{"formula": "(101) surface of α-cristobalite SiO₂ with a single-silanol density of 4.9 nm⁻²", "case": "N atom (in C8H18MoN2; bonded to C and Mo; accepting an H bond from O; one of 2 alike) of the adsorbed product of the step O-Mo(NtBu)2(NMe2)* + H → O-Mo(NtBu)2* + HNMe2 (earlier: Mo(NtBu)2(NMe2)2 binds at O-H and loses NMe2 as HNMe2), areal coverage of 0.61 per square nanometer", "xc": "r²SCAN on r²SCAN+rVV10 geometries", "remark": "the product may have lower forms", "net Bader charge of the nitrogen atom in the ground state [e]": -1.16, "atoms-in-molecules (AIM) charge on N with the core vacancy present and its charge counted [e]": -1.07, "ΔN_Bader of the adsorbate (core-hole state minus ground state, overestimates charge transfer)": 0.22, "initial-state ΔBE(N 1s) range across like atoms (max − min) [eV]": 0.09}
{"formula": "beta-silicon nitride", "sg": "#176", "case": "Si–O defect pair (Si_N–Oᵢ), defect charge -3, N site with CN = 3, host d(N–Si) = 1.73–1.74 Å", "xc": "r2SCAN meta-GGA", "N Bader charge (one atom, 3.6 Å from the defect center) [e]": -2.29, "Si Bader charge (one atom, 3.8 Å from the defect center) [e]": 3.07}
{"formula": "wurtzite GaN", "sg": "P63mc", "case": "B on Ga's site next to O on N's site, charge +1", "xc": "r2SCAN meta-GGA", "N Bader charge (mean of 3 atoms, 2.1 Å from defect centre) [e]": -1.82, "Ga Bader charge (mean of 3 atoms, 2.6 Å from defect centre) [e]": 1.67, "Ga Bader charge (one atom, 2.9 Å from the defect center) [e]": 1.62, "Ga Bader charge (mean of 4 atoms, 3.2 Å from defect centre) [e]": 1.62, "Ga Bader charge (mean of 2 atoms, 3.7 Å from defect centre) [e]": 1.61, "N Bader charge (mean of 2 atoms, 3.9 Å from defect centre) [e]": -1.61}
{"formula": "bare (1̄11) surface of monoclinic HfO₂", "case": "N atom (bonded to 2 C and Si, and to Hf of the surface; one of 2 alike) of intact adsorbed SiMe2(NMe2)2, areal coverage of 0.76 per square nanometer", "xc": "r²SCAN on r²SCAN+rVV10 geometries", "remark": "at best metastable, as a reacted form is lower", "net Bader charge of the nitrogen atom in the ground state [e]": -1.48, "atoms-in-molecules (AIM) charge on N with the core vacancy present and its charge counted [e]": -1.31, "ΔN_Bader of the adsorbate (core-hole state minus ground state, overestimates charge transfer)": 0.15, "initial-state ΔBE(N 1s) range across like atoms (max − min) [eV]": 0.05}
{"formula": "2H-aluminum nitride", "case": "substitutional As impurity at the Al site, q = +2", "xc": "r2SCAN meta-GGA", "N Bader charge (mean of 4 atoms, 1.8 Å from defect centre) [e]": -1.98, "N Bader charge (one atom, 3.1 Å from the defect center) [e]": -2.39, "Al Bader charge (mean of 10 atoms, 3.1 Å from defect centre) [e]": 2.40, "Al Bader charge (mean of 2 atoms, 3.2 Å from defect centre) [e]": 2.40}
{"formula": "H/Ru(0001) (1 ML, fcc hollow)", "case": "N atom (in C8H25MoN4; bonded to 2 C and Mo; N-C 1.45 Å, N-Mo 1.97 Å; one of 2 alike) of reacted Mo(NMe2)4 (turned into C8H25MoN4 (with H from the slab, on Ru)), areal coverage of 0.99 per square nanometer", "xc": "r²SCAN on r²SCAN+rVV10 geometries", "remark": "other products may be lower", "net Bader charge of the nitrogen atom in the ground state [e]": -1.16, "atoms-in-molecules (AIM) charge on N with the core vacancy present and its charge counted [e]": -1.15, "ΔN_Bader of the adsorbate (core-hole state minus ground state, overestimates charge transfer)": 0.82, "initial-state ΔBE(N 1s) range across like atoms (max − min) [eV]": 0.11}
{"formula": "Mo(110), with half a layer of O in threefold hollows (2×1)", "case": "N atom (bonded to 2 C and Si) of intact adsorbed SiH3(NiPr2), coverage 0.89 per nm²", "xc": "r²SCAN on r²SCAN+rVV10 geometries", "remark": "at best metastable, as a reacted form is lower; the hole is probably overscreened in this small cell", "atoms-in-molecules (AIM) charge on N with the core vacancy present and its charge counted [e]": -1.34, "ΔN_Bader of the adsorbate (core-hole state minus ground state, overestimates charge transfer)": 0.36}
{"formula": "adsorbate-free Rh(111)", "case": "N atom (bonded to 3 F, and to Rh of the surface) of intact adsorbed NF3, areal coverage of 1.01 per square nanometer", "xc": "r²SCAN on r²SCAN+rVV10 geometries", "remark": "at best metastable, as a reacted form is lower", "net Bader charge of the nitrogen atom in the ground state [e]": 0.72, "atoms-in-molecules (AIM) charge on N with the core vacancy present and its charge counted [e]": 0.30, "ΔN_Bader of the adsorbate (core-hole state minus ground state, overestimates charge transfer)": 1.06}
{"formula": "adsorbate-free Ir(111)", "case": "N atom (in C6H18HfN3; bonded to 2 C and Hf) of the adsorbed product of the step Hf(NMe2)4 → Hf(NMe2)3* + NMe2*, areal coverage of 0.98 per square nanometer", "xc": "r²SCAN on r²SCAN+rVV10 geometries", "remark": "the product may have lower forms", "net Bader charge of the nitrogen atom in the ground state [e]": -1.31}
{"formula": "adsorbate-free Si(100) with buckled Si-Si dimers in a p(2×2) arrangement", "case": "N atom (bonded to 3 C, and to Si of the surface) of intact adsorbed NMe3, areal coverage of 0.85 per square nanometer", "xc": "r²SCAN on r²SCAN+rVV10 geometries", "net Bader charge of the nitrogen atom in the ground state [e]": -1.32, "atoms-in-molecules (AIM) charge on N with the core vacancy present and its charge counted [e]": -1.24, "ΔN_Bader of the adsorbate (core-hole state minus ground state, overestimates charge transfer)": 0.23}
{"formula": "adsorbate-free Ge(100) with buckled Ge-Ge dimers in a p(2×2) arrangement", "case": "N atom (bonded to 2 H and C, and to Ge of the surface) of intact adsorbed aniline, areal coverage of 0.78 per square nanometer", "xc": "r²SCAN on r²SCAN+rVV10 geometries", "net Bader charge of the nitrogen atom in the ground state [e]": -1.29, "atoms-in-molecules (AIM) charge on N with the core vacancy present and its charge counted [e]": -1.29, "ΔN_Bader of the adsorbate (core-hole state minus ground state, overestimates charge transfer)": 0.29}